DFT results

- BiCrCl<sub>6</sub> in C2, monoclinic, collinear up-up-down state: rVV10 mean distance to the nearest neighbour 2.427 Å
- Pt<sub>5</sub>ZnAl<sub>2</sub> in Cmmm, orthorhombic, in the Ni<sub>5</sub>ZnAl<sub>2</sub> lattice: r2SCAN density of states within about 0.2 eV of the Fermi level 0.114 states/eV per atom
- Pt<sub>3</sub>Cd<sub>7</sub> in Im-3m, cubic: optB88-vdW density of states within about 0.4 eV of the Fermi level 0.384 states/eV per atom
- RbKSrCr<sub>2</sub>O<sub>8</sub> in R3m, rhombohedral, +3% isotropic strain within the (0001) plane: HSE06 mean electron effective mass 2.69 m_e
- Co<sub>3</sub>Ni<sub>2</sub> in P4/mmm, tetragonal: PET-OMat-S (machine-learned potential) shear modulus (Hill average) 94.71 GPa, Young's modulus (Hill average) 242.2 GPa, elastic constant C11 353.3 GPa, elastic constant C12 62.89 GPa, elastic constant C13 136.7 GPa, elastic constant C33 261.7 GPa
- K<sub>2</sub>PdCu<sub>2</sub>Cl<sub>8</sub> in C2/m, monoclinic: PBEsol net magnetic moment 0.2 μB/atom
- MnAg3Zn4 in P4/mmm: MACE-MPA-0 (machine-learned potential) lowest optical phonon at the zone centre (negative if imaginary) 48.26 cm⁻¹
- KHf2PbO6 in C2/c, on the lattice of KTi2PbO6: mBEEF density of states within about 0.4 eV of the Fermi level 0.180 states/eV per atom
- BaSrPbRuO<sub>6</sub> in F-43m, cubic: MACE-MPA-0 (machine-learned potential) (remark: not the ground state; without LO-TO splitting) highest zone-center phonon frequency 486 cm-1
- Ga2AlAs2P in Imm2: r2SCAN (remark: doubtful) mean electron effective mass 0.36 m_e
- Ba2BiVN4 in P4mm: PBEsol lattice constant a 4.021 Å, lattice constant c 8.720 Å, density 6.958 g/cm³, mean distance to the nearest neighbour 2.203 Å
- MnNi<sub>3</sub> in P6<sub>3</sub>/mmc, hexagonal: AM05 (remark: doubtful: it includes the strain energy of another functional's geometry) formation energy -0.1 eV/atom
- Na2SiMoN4 in I-4: DD-RSH-CAM calculated smallest direct gap 4.460 eV
- Hf<sub>2</sub>VS<sub>2</sub>Se<sub>4</sub> in P-3m1, trigonal, +1.6% [0001] uniaxial strain: rVV10 net magnetic moment 0.1 μB/atom
- ZrRuSi in Pnma, orthorhombic, in the TiRuSi lattice: PBEsol density of states within about 0.4 eV of the Fermi level 0.519 states/eV per atom
- Ga2AlB2As5 in Imm2: PBEsol volume 19 Å³/atom
- TiAu<sub>2</sub>Ag<sub>6</sub> in C2/m, monoclinic: PBEsol formation energy -0.1 eV/atom
- BaHfAs<sub>2</sub> in P6<sub>3</sub>/mmc, hexagonal: LDA volume 25 Å³/atom
- YCoNiAs<sub>2</sub> in P4/nmm, tetragonal: r2SCAN volume 16 Å³/atom
- KAg<sub>2</sub>SbCl<sub>6</sub> in R3, rhombohedral: WC volume 29 Å³/atom
- hexagonal Mn<sub>3</sub>Ge in P6<sub>3</sub>/mmc, hexagonal, +1.5% [0001] uniaxial strain: MS-PBEl calculated band gap 0.0 eV; vs experiment: unstrained Mn3Ge (phase not stated): band gap 0 eV (a metal, no gap)
- Ti2Nb3Ru5 in P4/mmm: PBEsol formation energy -0.4 eV/atom
- Pd<sub>5</sub>RhCo<sub>10</sub> in C222, orthorhombic: PBEsol volume 12 Å³/atom
- IrTi<sub>4</sub>Al<sub>5</sub> in P4/mmm, tetragonal: r²SCAN+rVV10 calculated band gap 0.0 eV
- Cs<sub>2</sub>WO<sub>3</sub> in P-62c, hexagonal: PBEsol shear modulus (Hill average) 6.81 GPa, Young's modulus (Hill average) 18.47 GPa, Poisson's ratio (Hill average) 0.356, longitudinal speed of sound in a polycrystal 2.484 km/s, transverse speed of sound in a polycrystal 1.175 km/s
- C<sub>5</sub>H<sub>8</sub>Te<sub>3</sub> in C2/c, monoclinic, at 2 GPa: r²SCAN+D3(BJ) mean electron effective mass 0.65 m_e
- WMoO6 in R3m, -1.5% biaxial strain in the (0001) plane, other dimensions held: vdW-DF-C09 hole mass (harmonic mean over directions) 1.567 m_e
- La2RhGa4Ge2 in I4/mmm: BEEF-vdW (remark: doubtful: it includes the strain energy of another functional's geometry) formation energy -0.6 eV/atom
- La3Ga in P4/mmm: PET-OMat-S (machine-learned potential) shear modulus (Hill average) 18.07 GPa, Young's modulus (Hill average) 46.21 GPa, elastic constant C11 54.95 GPa, elastic constant C12 27.94 GPa, elastic constant C13 27.52 GPa, elastic constant C33 41.14 GPa
- K<sub>2</sub>AuCuSe<sub>2</sub> in C2/m, monoclinic, in the Rb<sub>2</sub>AuCuSe<sub>2</sub> lattice: SG4 elastic Debye temperature 118.3 K
- Mg<sub>4</sub>S<sub>2</sub>SeTe in P3m1, trigonal, +2% isotropic strain within the (0001) plane: PBEsol lattice constant a 4.290 Å, lattice constant c 13.16 Å, density 2.912 g/cm³, mean distance to the nearest neighbour 2.522 Å, shortest distance from Mg to its first shell of neighbours 2.438 Å, longest distance from Mg to its first shell of neighbours 2.822 Å
- MoPd<sub>7</sub>Pt in Imm2, orthorhombic: PBEsol density of states within about 0.2 eV of the Fermi level 0.882 states/eV per atom